Relaxed structures from a DFT study of randomly placed Ge atoms on Ta sites in Ta (Im-3m); 12.0 per 100 lattice sites

They can include metastable forms, forms that only their symmetry keeps from distorting, and reference structures, such as a clean host or a free molecule. Many lattices were held, and may come from another functional. Learned potentials proposed many of the starting structures, and made any amorphous part.

A periodic cell (24 Ge and 176 Ta atoms), relaxed in PBEsol with the lattice free:
200
Lattice="-3.2525 -6.5103 -13.0669 3.2527 -13.0352 6.5405 -14.5678 -1.6242 4.881" pbc="T T T"
Ta -4.871 -8.118 -11.45
Ta -3.29 -9.83 -9.866
Ta -6.481 -9.753 -9.827
Ta -6.486 -6.478 -9.827
Ta -3.295 -6.508 -9.783
Ge -1.437 -14.778 -8.17
Ta -4.863 -11.459 -8.202
Ta -8.078 -11.398 -8.153
Ta -1.632 -11.445 -8.205
Ge -1.765 -8.254 -8.241
Ta -11.423 -8.155 -8.206
Ta -8.124 -8.157 -8.184
Ta -4.848 -8.159 -8.166
Ta -14.639 -8.122 -8.179
Ta -4.863 -4.84 -8.174
Ta -3.2 -16.208 -6.586
Ta -9.771 -13.052 -6.597
Ta -3.232 -13.111 -6.621
Ge -9.801 -9.813 -6.621
Ta -6.475 -6.535 -6.567
Ta -3.198 -6.513 -6.561
Ta -6.503 -16.289 -6.509
Ta -6.49 -13.017 -6.512
Ta -12.957 -9.818 -6.528
Ta -6.45 -9.793 -6.544
Ta -3.19 -9.837 -6.533
Ta -16.221 -9.737 -6.515
Ta -9.744 -6.552 -6.549
Ta -13.024 -6.532 -6.532
Ge -12.941 -12.989 -6.379
Ta -8.227 -17.856 -4.96
Ta -1.484 -14.61 -5.031
Ta -4.862 -8.199 -4.963
Ta -1.496 -8.186 -5.007
Ta -4.933 -17.889 -4.907
Ta -1.624 -17.863 -4.908
Ta -14.559 -14.693 -4.925
Ta -11.285 -14.691 -4.875
Ta -8.166 -14.69 -4.925
Ta -4.858 -14.655 -4.912
Ta -1.533 -11.454 -4.922
Ta -11.29 -11.379 -4.884
Ta -8.121 -11.411 -4.914
Ta -4.83 -11.421 -4.889
Ta -14.573 -11.341 -4.868
Ta -11.365 -8.168 -4.891
Ta -8.093 -8.136 -4.915
Ta -8.074 -4.923 -4.918
Ta -4.883 -4.859 -4.903
Ta -1.643 -4.855 -4.871
Ta -14.556 -8.208 -4.843
Ge -3.229 -6.623 -3.467
Ta -9.785 -19.525 -3.297
Ta -6.527 -19.538 -3.255
Ta -12.936 -16.333 -3.305
Ta -6.498 -16.28 -3.277
Ta -3.231 -16.265 -3.304
Ta -0.035 -16.2 -3.272
Ta -9.71 -13.063 -3.269
Ge 0.01 -13.055 -3.269
Ta -12.939 -13.005 -3.336
Ta -6.445 -13.021 -3.256
Ta -3.144 -13.036 -3.312
Ta -6.455 -9.785 -3.284
Ta -3.166 -9.753 -3.309
Ta -12.958 -6.514 -3.265
Ta -9.719 -6.51 -3.29
Ta -6.428 -6.543 -3.279
Ta -16.244 -6.406 -3.348
Ta -6.48 -3.29 -3.256
Ta -9.687 -9.761 -3.249
Ta -12.959 -9.747 -3.184
Ta -3.23 -3.233 -3.215
Ge -9.728 -16.26 -3.083
Ta -14.457 -18.091 -1.674
Ge -14.395 -14.512 -1.73
Ta -14.562 -11.487 -1.688
Ta -11.323 -11.41 -1.688
Ge -14.687 -7.92 -1.706
Ta -14.502 -21.052 -1.605
Ta -11.422 -17.977 -1.631
Ta -8.124 -17.973 -1.607
Ta -4.88 -17.936 -1.639
Ta -11.412 -14.621 -1.619
Ta -8.049 -14.625 -1.576
Ta -4.815 -14.64 -1.627
Ta -1.576 -14.603 -1.586
Ta -8.085 -11.41 -1.636
Ta -4.787 -11.372 -1.642
Ta -1.535 -11.392 -1.618
Ta -11.283 -8.122 -1.63
Ta -8.057 -8.131 -1.618
Ta -4.785 -8.112 -1.639
Ta -1.633 -8.134 -1.646
Ta -1.668 -5.099 -1.634
Ta -4.781 -4.958 -1.639
Ta -14.602 -4.87 -1.646
Ta -11.338 -4.91 -1.636
Ta -8.051 -4.91 -1.604
Ge -1.599 -1.459 -1.619
Ta -12.983 -16.25 -0.054
Ge -12.936 -9.85 -0.146
Ta -9.751 -16.278 -0.012
Ta -6.479 -16.295 -0.012
Ta -3.246 -16.279 -0.004
Ta -0.004 -16.273 0.045
Ta -9.732 -13.018 0.015
Ta -6.454 -12.998 0.019
Ta -3.168 -13.014 0.013
Ta -9.722 -9.789 0.033
Ta -6.479 -9.774 -0.009
Ta -3.202 -9.779 0.001
Ta 0.029 -9.775 0.013
Ta -12.972 -6.497 -0.023
Ta -9.737 -6.529 0.016
Ta -6.424 -6.535 0.043
Ta -9.715 -3.266 -0.044
Ta -6.449 -3.265 -0.005
Ta -0.016 -3.251 -0.019
Ta -3.187 -3.23 -0.028
Ta -12.929 -12.99 0.062
Ta 0.03 -6.503 0.06
Ge -12.901 -19.576 0.196
Ge -0.047 -13.028 0.225
Ge -3.265 -6.591 0.171
Ta -11.418 -4.802 1.549
Ta -11.315 -17.872 1.639
Ta -8.118 -17.939 1.586
Ta -8.074 -14.673 1.627
Ta -11.354 -14.64 1.642
Ta -4.809 -14.645 1.635
Ta -14.499 -11.293 1.632
Ta -4.871 -8.255 1.637
Ta -11.445 -8.247 1.579
Ta -14.53 -8.141 1.582
Ta -8.078 -4.907 1.635
Ta -1.635 -4.897 1.607
Ta -4.853 -4.805 1.608
Ta -4.889 -1.614 1.629
Ta -1.666 -14.71 1.718
Ta 1.626 -14.682 1.688
Ta -11.389 -11.369 1.682
Ta -8.116 -11.381 1.677
Ta -4.878 -11.404 1.654
Ta 1.626 -11.38 1.682
Ta -1.647 -11.338 1.68
Ta -1.572 -8.199 1.658
Ta -8.118 -8.114 1.671
Ta -14.617 -4.903 1.683
Ta -8.101 -1.667 1.661
Ge -9.948 -6.457 3.038
Ta -12.968 -6.521 3.238
Ge -6.319 -6.497 3.222
Ta -3.269 -6.495 3.173
Ta -9.737 -16.305 3.258
Ge -6.426 -16.32 3.262
Ta -13.009 -16.215 3.305
Ta -12.955 -13.113 3.317
Ta -6.439 -13.066 3.313
Ta -9.744 -13.04 3.257
Ta -0.044 -12.978 3.273
Ta -9.801 -9.782 3.292
Ta -3.272 -9.801 3.269
Ta -6.505 -9.729 3.318
Ta 0.025 -9.738 3.298
Ta 0.057 -6.608 3.32
Ta -9.741 -3.3 3.251
Ta -6.495 -3.3 3.301
Ta -13.005 -3.219 3.263
Ge -3.264 -12.987 3.354
Ge -12.944 -9.675 3.396
Ta -8.257 -7.967 4.718
Ta -8.199 -5.015 4.796
Ta -8.109 -14.691 4.852
Ta -4.799 -14.725 4.915
Ta -1.618 -14.676 4.928
Ta -11.312 -14.619 4.949
Ta -8.061 -11.414 4.891
Ta -1.624 -11.366 4.934
Ta 1.638 -11.39 4.871
Ta -4.764 -8.106 4.859
Ge -1.784 -8.136 4.862
Ta -11.277 -8.001 4.917
Ta -11.362 -4.857 4.915
Ge -11.2 -11.563 5.039
Ta -4.932 -11.378 4.983
Ge -6.572 -9.519 6.281
Ta -12.891 -9.781 6.437
Ta -9.755 -16.283 6.515
Ge -6.479 -13.185 6.495
Ta -3.27 -13.013 6.538
Ta -9.657 -9.686 6.494
Ta -12.926 -6.512 6.538
Ta -9.556 -13.05 6.592
Ta 0.008 -12.959 6.565
Ta -7.917 -11.246 8.045
Ta -11.294 -14.62 8.147
Ta -11.233 -11.39 8.073
Ta -8.045 -14.754 8.165
Ge -9.559 -12.975 9.563

A periodic cell (24 Ge and 176 Ta atoms), relaxed in PBEsol with the lattice free:
200
Lattice="-0.0112 -6.4723 -13.0574 -13.0457 -6.4699 3.252 -6.553 12.9774 -6.5504" pbc="T T T"
Ge -8.156 4.871 -17.956
Ta -9.816 0.04 -16.328
Ta -6.578 0.022 -16.317
Ta -3.317 -0.006 -16.312
Ta -16.315 0.095 -16.345
Ta -13.075 3.287 -16.323
Ta -9.824 3.265 -16.347
Ta -6.508 3.299 -16.295
Ta -6.545 6.534 -16.335
Ta -14.696 -1.577 -14.702
Ta -11.46 -1.633 -14.692
Ta -8.217 -1.623 -14.662
Ta -4.956 -1.646 -14.697
Ta -17.966 -1.532 -14.732
Ta -17.988 1.627 -14.694
Ta -14.637 1.627 -14.655
Ta -11.441 1.628 -14.702
Ta -4.911 1.616 -14.664
Ta -8.168 1.66 -14.688
Ta -11.42 4.925 -14.737
Ta -8.145 4.876 -14.73
Ta -9.833 -3.32 -13.062
Ta -6.589 -3.33 -13.092
Ta -3.318 -3.257 -13.051
Ge -16.368 -3.18 -13.082
Ta -16.335 0.027 -13.056
Ta -13.055 0.007 -13.056
Ta -9.831 -0.027 -13.075
Ta -6.565 -0.029 -13.064
Ta -16.327 3.308 -13.101
Ta -13.038 3.306 -13.05
Ge -9.797 3.329 -13.073
Ta -6.502 3.256 -13.066
Ge -6.576 6.516 -13.092
Ta -13.143 -6.479 -13.032
Ta -13.085 -3.256 -13.016
Ta -3.332 -0.019 -13.046
Ta -9.672 6.411 -13.035
Ta -11.471 -4.957 -11.459
Ta -8.215 -4.929 -11.463
Ta -4.866 -4.902 -11.514
Ta -4.93 -1.679 -11.454
Ta -14.697 1.646 -11.453
Ta -11.402 1.63 -11.464
Ta -8.19 1.596 -11.463
Ta -17.972 1.678 -11.467
Ta -8.154 8.17 -11.461
Ta -11.372 -8.17 -11.373
Ta -14.718 -8.087 -11.431
Ta -8.21 -8.144 -11.437
Ta -4.928 -8.098 -11.431
Ta -1.666 -4.852 -11.412
Ta -14.743 -4.842 -11.393
Ta -8.184 -1.7 -11.429
Ta -17.951 -1.591 -11.413
Ta -14.702 -1.601 -11.401
Ta -11.478 -1.606 -11.426
Ta -1.695 -1.589 -11.367
Ta -4.933 1.598 -11.404
Ta -8.121 4.846 -11.394
Ta -14.702 4.932 -11.426
Ta -11.44 4.878 -11.405
Ta -4.931 4.894 -11.399
Ge -6.51 -3.373 -9.957
Ta -16.36 3.259 -9.854
Ta -9.742 6.524 -9.883
Ta -6.517 9.817 -9.853
Ta -13.113 -9.701 -9.763
Ta -13.07 -6.488 -9.784
Ta -9.798 -6.487 -9.816
Ta -3.245 -6.477 -9.834
Ta -6.514 -6.417 -9.818
Ta -13.166 -3.221 -9.765
Ge -9.921 -3.235 -9.843
Ta -9.778 -0.018 -9.8
Ta -6.54 0.013 -9.847
Ta -16.35 0.053 -9.828
Ta -13.036 0.054 -9.79
Ta -9.769 3.226 -9.841
Ta -6.536 3.231 -9.796
Ta -19.582 3.271 -9.809
Ta -13.112 3.263 -9.801
Ta -13.04 6.531 -9.796
Ta -6.536 6.513 -9.76
Ta -3.396 -3.225 -9.705
Ta -3.367 -0.107 -9.691
Ge -9.71 -9.714 -9.595
Ta -16.321 -3.217 -9.647
Ge -11.33 4.879 -8.366
Ge -14.852 4.976 -8.264
Ta -8.091 -8.004 -8.159
Ta -11.423 -4.844 -8.182
Ta -8.191 -4.785 -8.237
Ta -1.676 -4.837 -8.18
Ta -8.026 -1.634 -8.246
Ta -8.211 1.631 -8.208
Ta -17.955 1.669 -8.166
Ta -14.717 1.66 -8.19
Ta -11.419 1.677 -8.2
Ta -17.906 4.968 -8.207
Ta -8.155 8.184 -8.237
Ta -4.943 8.151 -8.156
Ta -11.454 -8.059 -8.142
Ge -14.765 -5.04 -8.115
Ta -11.405 -1.585 -8.142
Ge -1.514 -1.605 -8.141
Ge -5.067 -1.48 -8.098
Ge -14.714 -1.421 -8.146
Ta -4.924 1.619 -8.139
Ta -8.245 4.891 -8.148
Ta -4.939 4.866 -8.141
Ta -11.362 7.993 -8.107
Ge -4.712 -5.101 -8.034
Ta -6.449 -3.334 -6.683
Ta -13.032 3.39 -6.659
Ta -16.289 -3.236 -6.583
Ta -13.136 -3.226 -6.637
Ta -3.347 -3.13 -6.645
Ta -3.218 0.021 -6.561
Ta -3.311 3.224 -6.562
Ta -12.991 6.363 -6.586
Ta -9.796 9.754 -6.568
Ta -6.526 9.794 -6.56
Ta -13.071 -9.717 -6.544
Ta -13.044 -6.474 -6.545
Ta -6.516 -6.459 -6.504
Ta -9.796 -6.432 -6.541
Ta -9.738 -3.192 -6.546
Ta -9.808 0.008 -6.527
Ta -16.377 0.077 -6.505
Ta -13.056 0.107 -6.537
Ge -6.67 0.283 -6.459
Ta -16.306 3.319 -6.549
Ta -9.909 3.324 -6.515
Ta -6.611 3.252 -6.511
Ta -6.583 6.524 -6.512
Ta -16.303 6.632 -6.549
Ge -9.598 6.663 -6.451
Ge -8.035 -1.647 -5.072
Ta -14.707 -4.873 -4.969
Ta -4.826 -4.876 -4.981
Ta -11.466 -4.817 -4.995
Ta -14.717 -1.583 -4.96
Ta -11.496 -1.592 -4.986
Ta -4.99 -1.602 -4.999
Ta -1.635 -1.59 -4.956
Ta -11.415 -8.068 -4.909
Ta -8.061 -4.789 -4.937
Ta -4.926 1.618 -4.865
Ta -14.727 1.702 -4.93
Ta -11.435 1.662 -4.895
Ta -8.282 1.71 -4.858
Ta -14.686 4.939 -4.91
Ta -8.215 4.869 -4.901
Ta -4.96 4.867 -4.898
Ta -17.938 4.987 -4.945
Ta -11.424 8.134 -4.925
Ta -4.937 8.123 -4.907
Ta -14.644 8.153 -4.921
Ta -8.111 8.203 -4.831
Ge -11.524 4.751 -4.721
Ge -9.854 -3.263 -3.504
Ta -13.117 0.053 -3.367
Ta -13.007 -6.37 -3.272
Ta -9.801 -6.335 -3.337
Ta -13.073 -3.211 -3.33
Ta -3.29 -3.237 -3.311
Ta -9.78 -0.125 -3.334
Ta -6.589 -0.074 -3.329
Ta -16.352 0.031 -3.301
Ta -3.3 -0.013 -3.324
Ta -3.268 3.246 -3.276
Ta -16.357 3.296 -3.295
Ta -13.047 6.52 -3.31
Ge -6.244 -3.386 -3.185
Ta -13.17 3.195 -3.206
Ta -9.818 3.217 -3.225
Ge -6.605 3.219 -3.23
Ta -8.184 -1.83 -1.788
Ta -14.674 -4.805 -1.657
Ta -11.362 -4.733 -1.653
Ta -8.14 -4.735 -1.736
Ta -14.73 -1.582 -1.664
Ta -4.893 -1.605 -1.65
Ta -1.65 -1.597 -1.684
Ge -11.627 -1.485 -1.722
Ta -8.225 1.47 -1.652
Ta -4.919 1.568 -1.68
Ta -11.464 1.55 -1.618
Ta -14.752 1.62 -1.626
Ta -1.634 1.617 -1.642
Ta -9.827 -0.172 -0.077
Ta -13.025 -6.4 -0.046
Ge -9.683 -3.272 -0.005
Ta -6.499 -3.261 -0.037
Ta -13.034 -3.196 -0.037
Ge -6.59 -0.097 -0.041
Ta -3.223 -0.009 -0.023
Ta -11.372 -4.719 1.643
Ta -13.036 -6.431 3.229

A periodic cell (24 Ge and 176 Ta atoms), relaxed in PBEsol with the lattice free:
200
Lattice="-0.0242 -6.4993 13.0813 0.0017 -13.0164 -6.5493 16.2559 0.0106 -0.0248" pbc="T T T"
Ta 6.579 -12.964 -6.482
Ge 3.3 -13 -6.4
Ta 14.722 -11.394 -4.973
Ta 1.632 -11.392 -4.896
Ge 8.22 -11.361 -4.893
Ta 11.291 -11.419 -4.879
Ta 4.888 -11.376 -4.836
Ta 3.259 -13.02 -3.265
Ta 13 -12.989 -3.321
Ta 3.265 -9.754 -3.285
Ta 13.003 -9.771 -3.316
Ta 9.759 -9.705 -3.289
Ta 16.251 -9.72 -3.316
Ta 3.233 -6.533 -3.275
Ge 0.024 -13.011 -3.201
Ta 6.547 -13.039 -3.22
Ta 9.732 -13.032 -3.241
Ta 6.546 -9.758 -3.227
Ta 1.646 -4.756 -1.755
Ta 14.615 -14.635 -1.678
Ta 11.377 -11.352 -1.674
Ta 14.623 -11.333 -1.675
Ta 1.643 -8.114 -1.689
Ta 11.387 -8.083 -1.682
Ta 14.65 -8.119 -1.687
Ta 8.111 -4.858 -1.654
Ta 14.627 -4.857 -1.69
Ta 11.365 -4.826 -1.668
Ta 1.628 -14.678 -1.613
Ta 4.865 -14.685 -1.593
Ta 11.401 -14.654 -1.631
Ta 8.158 -14.649 -1.589
Ta 1.674 -11.391 -1.641
Ta 4.864 -11.384 -1.628
Ta 8.143 -11.368 -1.611
Ta 4.887 -8.118 -1.61
Ta 8.134 -8.095 -1.636
Ta 4.871 -4.87 -1.603
Ta -0.006 -13.005 -0.052
Ta 12.965 -12.916 -0.067
Ta 0.081 -9.786 -0.081
Ta 13.017 -6.471 -0.071
Ta 0.028 -6.416 -0.065
Ta 16.251 -3.185 -0.055
Ta 3.261 -13.022 0.016
Ta 6.48 -13.017 0.008
Ta 9.81 -12.952 -0.047
Ta 6.487 -9.773 0.029
Ta 9.747 -9.731 -0.011
Ta 12.978 -9.675 -0.004
Ta 3.217 -6.469 -0.015
Ta 6.506 -6.502 0.026
Ta 9.764 -6.48 0.003
Ta 9.759 -3.208 -0.01
Ta 13.028 -3.231 -0.036
Ta 3.236 -3.147 -0.049
Ta 3.252 -9.753 0.051
Ta 6.497 -3.233 0.05
Ge 8.222 -14.575 1.44
Ta 14.549 -14.592 1.361
Ge 14.775 -8.173 1.433
Ta 14.644 -11.379 1.541
Ta 1.607 -14.664 1.602
Ta 4.922 -14.672 1.63
Ta 11.407 -14.578 1.592
Ta 11.358 -11.293 1.622
Ta 1.578 -8.112 1.633
Ta 11.371 -8.082 1.62
Ta 8.129 -4.882 1.645
Ta 11.372 -4.878 1.616
Ta 1.616 -4.811 1.6
Ta 4.883 -4.842 1.635
Ta 14.614 -4.794 1.561
Ta 1.613 -1.589 1.638
Ta 8.148 -1.631 1.649
Ta 11.402 -1.606 1.604
Ta 14.665 -1.555 1.602
Ta 1.584 -11.428 1.657
Ta 4.862 -11.433 1.669
Ta 8.129 -11.412 1.672
Ta 4.864 -8.14 1.651
Ta 8.125 -8.123 1.679
Ta 4.888 -1.637 1.687
Ge 16.122 -16.146 2.989
Ge 13.007 -12.939 3.1
Ta 16.181 -6.44 3.119
Ge 6.341 -16.48 3.201
Ta 3.293 -16.317 3.241
Ta 13.074 -16.148 3.197
Ta 3.277 -13.129 3.243
Ta 16.095 -13.131 3.165
Ta 16.189 -9.721 3.234
Ta 13.025 -9.612 3.22
Ta 3.262 -6.484 3.222
Ge 13.024 -6.446 3.195
Ta 16.234 -3.253 3.228
Ta 13.003 -3.24 3.248
Ta 9.812 -15.989 3.314
Ta 6.58 -13.076 3.282
Ta 9.702 -13.043 3.327
Ta 3.167 -9.806 3.306
Ta 6.464 -9.784 3.279
Ta 9.778 -9.786 3.274
Ta 6.462 -6.53 3.305
Ta 9.735 -6.525 3.29
Ta 3.229 -3.252 3.285
Ta 6.53 -3.261 3.327
Ta 9.763 -3.254 3.289
Ge 1.469 -11.563 4.622
Ta 11.354 -17.817 4.822
Ge 1.56 -17.697 4.775
Ta 14.64 -17.745 4.829
Ta 4.943 -14.753 4.819
Ta 1.573 -14.704 4.824
Ta 14.601 -11.353 4.803
Ta 14.642 -8.073 4.843
Ge 1.542 -7.992 4.765
Ta 11.356 -4.881 4.837
Ta 8.137 -17.768 4.869
Ta 11.609 -14.604 4.888
Ta 4.819 -11.466 4.903
Ta 8.102 -11.415 4.946
Ta 11.386 -11.411 4.877
Ta 4.804 -8.185 4.912
Ta 8.109 -8.181 4.938
Ta 1.578 -4.923 4.906
Ta 4.839 -4.927 4.934
Ta 14.61 -4.926 4.881
Ta 4.854 -17.972 4.972
Ge 7.993 -14.709 5.017
Ge 11.233 -8.195 5
Ta 8.142 -4.896 4.959
Ge 14.579 -14.654 5.073
Ta 0.036 -19.421 6.359
Ge 3.371 -13.266 6.446
Ta 3.076 -9.916 6.398
Ta 13.026 -9.713 6.442
Ge 12.986 -3.303 6.445
Ta 9.752 -19.486 6.502
Ta 12.992 -19.433 6.479
Ta 3.266 -16.289 6.504
Ta 9.784 -16.221 6.452
Ta 6.421 -13.056 6.538
Ta 0.007 -12.997 6.457
Ta 0.119 -9.83 6.455
Ta 6.37 -9.821 6.534
Ta 16.216 -6.543 6.544
Ta 9.768 -6.429 6.528
Ta -0.01 -3.288 6.513
Ta 0.064 -16.255 6.588
Ta 6.466 -16.286 6.631
Ge 9.826 -12.939 6.579
Ta 13.016 -12.916 6.559
Ta 9.681 -9.798 6.591
Ta 3.174 -6.623 6.564
Ta 6.494 -6.528 6.558
Ta 12.939 -6.53 6.556
Ta 3.251 -3.324 6.579
Ta 6.498 -3.291 6.584
Ta 9.794 -3.324 6.584
Ge 12.875 -16.435 6.692
Ta 1.611 -14.617 8.101
Ta 8.13 -14.599 8.124
Ta 11.369 -14.603 8.119
Ta 14.59 -14.643 8.104
Ta 4.691 -11.392 8.139
Ta 14.629 -11.389 8.072
Ta 14.596 -8.088 8.092
Ta 14.614 -4.835 8.128
Ta 4.885 -14.672 8.212
Ta 8.029 -11.367 8.179
Ta 11.376 -11.306 8.178
Ta 4.817 -8.165 8.171
Ta 8.069 -8.131 8.167
Ta 11.332 -8.11 8.173
Ta 4.808 -4.999 8.152
Ta 1.609 -4.941 8.183
Ge 1.566 -11.375 8.258
Ta 1.616 -8.255 8.278
Ge 11.294 -4.866 8.323
Ta 8.164 -4.844 8.261
Ta 13.004 -12.993 9.748
Ta 16.071 -9.759 9.704
Ta -0.01 -12.992 9.771
Ta 6.422 -12.987 9.78
Ta 9.716 -12.975 9.776
Ta 6.437 -9.735 9.822
Ta 9.729 -9.706 9.809
Ta 13.007 -9.675 9.765
Ta 0.017 -6.521 9.803
Ta 6.499 -6.466 9.844
Ta 13.04 -6.4 9.766
Ge 3.473 -9.651 9.942
Ta 3.14 -6.551 9.9
Ge 9.609 -6.605 9.939
Ge 1.414 -8.266 11.333
Ta 11.407 -8.062 11.436
Ta 14.602 -8.05 11.42
Ta 8.033 -8.141 11.514
Ta 4.938 -8.009 11.524
